formula  symmetry  method  result
Ru$_4$AlGe$_3$  P4/mmm  DFT-r2SCAN  CIELAB lightness L* 72; CIELAB red-green coordinate a* 0.00; colour coordinate b* -6; C* value in CIELAB color space 6
AcCoGeH  P4/nmm  DFT-r2SCAN  4s orbital population per Ge atom (occupied states) 1.4; mean energy of the filled germanium 4s states measured from the Fermi level -8.94 eV; 4p orbital population per Ge atom (occupied states) 3.0; mean energy of the filled germanium 4p states measured from the Fermi level -2.94 eV; 1s orbital population per H atom (occupied states) 1.1; mean energy of the filled hydrogen 1s states measured from the Fermi level -4.19 eV
AuIrS$_4$  P2/m  r2SCAN shifted to the HSE06 gap  calculated blueshift of the absorption onset from the bandgap 0.44 eV; direct absorption edge (α = 10 μm⁻¹) 1.86 eV; 589 nm absorption coefficient due to k-conserving transitions 18 per μm; ideal solar cell efficiency for a 0.5 μm thick absorber with direct absorption only 19.8 %
Hg$_2$Br$_3$F  C2/m  DFT-HSE06  calculated minimum vertical gap between the valence and conduction bands 3.47 eV; calculated E$_g$^SOC 3.19 eV; calculated minimum direct band gap with spin-orbit coupling 3.38 eV
NaAgCdS$_2$  P3m1  DFT-HSE06  calculated minimum vertical gap between the valence and conduction bands 0.94 eV; calculated E$_g$^SOC 0.88 eV
YVSn  P4/nmm  DFT-r2SCAN  optical reflectivity R at 450 nm 47 %; optical reflectivity R at 550 nm 40 %; optical reflectivity R at 633 nm 44 %; optical reflectivity R at 650 nm 45 %
Sr$_4$Bi$_2$O  I4/mmm  r2SCAN+rVV10  nearest-neighbour bond length d(Sr–O) 2.50 angstrom; nearest-neighbour bond length d(Sr–Bi) 3.39 angstrom
Sc$_6$ZnBi$_2$  P$\bar{6}$2m  DFT-r2SCAN  6p orbital population per Bi atom (occupied states) 4.1; mean energy of the filled bismuth 6p states measured from the Fermi level -3.32 eV
Sr$_3$Ga$_2$Si$_4$  C2/m  DFT-r2SCAN  real part of the dielectric constant at a wavelength of 633 nm 13; ε″(633 nm) 16
Mg$_3$Rh$_2$Pt  P4/mmm  DFT-r2SCAN  density of states at the Fermi level with spin-orbit coupling 0.37 per eV per atom; cohesive energy including spin-orbit coupling 4.08 eV per atom
BaZn$_2$Ga$_3$  P6/mmm  DFT-r2SCAN  interband contribution to ε$_2$ at 0.5 eV 73; interband contribution to ε$_2$ at 0.75 eV 53; interband contribution to ε$_2$ at 1 eV 38; interband contribution to ε$_2$ at 1.25 eV 26; interband contribution to ε$_2$ at 1.5 eV 28; interband contribution to ε$_2$ at 2 eV 20
BaCaCuGe$_3$  Fmmm  DFT-r2SCAN  absorptive part ε$_2$ of the interband dielectric function averaged from 800 to 2500 nm 14